Calculated properties

1. Cu4Nd3Ge4 [Immm, orthorhombic]: DFT (r2SCAN) energy of formation -0.66 eV per atom
2. Ta6NiPd [Pm-3]: DFT (r2SCAN) energy of formation -0.12 eV per atom
3. Cd2Sn2Sb3As [C2]: r²SCAN+rVV10 energy of formation -0.08 eV per atom
4. AlGa3Nd4Sr4O16 [C2, monoclinic]: DFT (r2SCAN) energy of formation -3.07 eV per atom
5. Ca4NaCsSiAs2 [P2/m, monoclinic]: DFT (r2SCAN) energy of formation -0.83 eV per atom
6. Sc16AuSr7Se32 [C2/m, monoclinic]: HSEsol energy of formation -1.95 eV per atom
7. Nb3Ge [P42/n]: DFT (r2SCAN) energy of formation -0.38 eV per atom
8. Cd2In2Se5 [R3m]: r²SCAN+U+rVV10 energy of formation -0.68 eV per atom